Calculated properties

Formula, Space group, Case, Functional, Remark, Result
Co6Fe2Lu3Ni, R-3m, with the lattice vectors of Y3Fe2Co6Ni, r2SCAN meta-GGA, -, mean distance to the nearest neighbour 2.557 Å; mean distance from the Lu site to its first shell of neighbours 3.071 Å
LaYO3, R-3, +1.5% biaxial strain in the (11-20) plane, HSE06 hybrid DFT, -, "calculated smallest direct gap 5.918 eV; energy relative to the unstrained cell 3.980 meV/atom; mean in-plane stress, positive in tension 2.607 GPa"
LuSe4Ta, P2/c, -, rSCAN, -, mean electron mass 1.22 m_e
ClHHfS, R3m, -, rVV10, without LO-TO splitting, top optical phonon 1324 cm-1
Ru3Mo3Ni2, P4mm, -, HSE06 hybrid DFT, -, volume 13.4 Å³/atom
CoFe6, R-3m, -, GGA-PBEsol, -, lattice constant a 3.955 Å; lattice constant c 16.97 Å; density 8.536 g/cm³; mean distance to the nearest neighbour 2.417 Å; shortest distance from Co to its first shell of neighbours 2.418 Å; longest distance from Co to its first shell of neighbours 2.421 Å
AuCrMn2N, P4/mmm, -, GGA-PBEsol, -, energy of formation -0.21 eV/atom
Ni3Ag, Pm-3m, -, r2SCAN meta-GGA, -, energy of formation 0.26 eV/atom
Ga9Mn3Y, C2/m, with the lattice vectors of YMn3Al9, r2SCAN meta-GGA, -, density of states within about 0.4 eV of the Fermi level 0.444 states/eV per atom; spin polarisation near the Fermi level -27.95 %; largest spin moment on one atom 2.579 μB
Al2CoPd6, Fmmm, "biaxially strained by +2% in the (001) plane, cell otherwise fixed", GGA-PBEsol, -, net moment 0.25 μB/atom
NbCu2CoAl2, Pmma, -, HSE06 hybrid DFT, -, density of states within about 0.4 eV of the Fermi level 0.379 states/eV per atom
Se6SnTe2Zr3, P1, 3 GPa, HSE06+D3(BJ), -, density of states within about 0.4 eV of the Fermi level 0.114 states/eV per atom